At the PBEsol level, KAgNaIrH<sub>6</sub> (F-43m) (remark: doubtful: the cell and its end members may not have kept one structure) shows an enthalpy of mixing ΔH<sub>mix</sub> from the Fm-3m end members K<sub>2</sub>NaIrH<sub>6</sub> and Ag<sub>2</sub>NaIrH<sub>6</sub> of 12.89 meV/atom.